First-principles data

crystal	space group	theory	remark	highest Γ-point phonon frequency [cm⁻¹]
Ag3Ga	Pm-3m, #221	DFT-r2SCAN	without LO-TO splitting	160